Computed values

clean AlN(101̄0) surface, Cl atom (bonded to Al of the surface) of reacted SiHCl3 (split into Cl2HSi (on Al and N) and Cl (on Al)), adsorbate coverage of 1.08 per nm² by r2SCAN ΔSCF on r2SCAN+rVV10 geometries (remark: its lab check passed, but had no case like this; other products may be lower) → Cl 2p3/2 core-level binding energy (CLBE, from the surface's pre-adsorption vacuum level, aligned to one measured peak) 203.85 eV
hydroxylated (0001) surface of wurtzite ZnO with 5.6 bridging OH groups per nm², Cl atom (bonded to 2 Zn of the surface; accepting an H bond from O) of reacted HCl (split into Cl (on Zn) and H (on O)), adsorbate coverage of 0.92 per nm² by r2SCAN ΔSCF on r2SCAN+rVV10 geometries (remark: its lab check passed, but had no case like this; the slab has an unscreened polarization field; the slab's own field lowers the top's lines by roughly 0.2 eV against the substrate's; other products may be lower) → Cl 2p3/2 core-level binding energy (CLBE, from the surface's pre-adsorption vacuum level, aligned to one measured peak) 201.89 eV